GGA-PBE predicts that Ba3SeTe2 [P-6m2] has a harmonic mean of the directional hole effective masses of 0.451 m_0, a VRH shear modulus G of 15.78 GPa, a Hill-averaged Young's modulus of 40.20 GPa, a second-order elastic constant C11 of 46.80 GPa and a second-order elastic constant C12 of 20.30 GPa. WC predicts that Ga3PAs2 [Imm2] has a harmonic mean of the directional hole effective masses of 0.128 m_0. vdW-DF-cx gives SnGeO3 [C2/m] (-1.5% equibiaxial strain in (001)) a harmonic mean of the directional hole effective masses of 0.443 m_0. GGA-PBE gives InGa3O6 [Cm] (-2% uniaxial strain along [100]) (remark: doubtful) a harmonic mean of the directional hole effective masses of 3.247 m_0.